Simulation summary

r2SCAN run on intermetallic Sr3Pd6Ga2 (Im-3m) finished: single-crystal elastic constant C11 = 115 GPa, single-crystal elastic constant C12 = 60.1 GPa, single-crystal elastic constant C44 = 40.4 GPa
r2SCAN run on SnBF4 (P21/c) (remark: elastically unstable) finished: single-crystal elastic constant C46 = -2.2 GPa